Within r2SCAN on HSE06 geometries, a Cr atom occupying an In lattice site (CrIn) in bixbyite indium oxide in Ia3̄ (charge +1, spin 1, on the In site with 6 O at a mean 2.19 Å, about C2 symmetry, nucleus: In with 6 O at 2.16 to 2.30 Å, 3.35 Å from the atom with the most spin, mean of 2 alike) is found to have a quadrupole coupling eQVzz/h of ¹¹⁵In of 186 MHz and a net spin on the atom (in its Voronoi cell) of 0.005 electrons. A Zn antisite on the In site (ZnIn) in monoclinic IGZO (InGaZnO₄) in P2/m (Ga and Zn ordered in rows, charge 0, spin 1/2, on the In site with 6 O at a mean 2.19 Å, about C2h symmetry, nucleus: In with 6 O at 2.16 to 2.23 Å, 2.18 Å from the atom with the most spin, mean of 4 alike) was studied in DD-PBE0 on HSE06 geometries, where its quadrupole coupling eQVzz/h of ¹¹⁵In equals 139 MHz and its net spin on the atom (in its Voronoi cell) equals -0.001 electrons.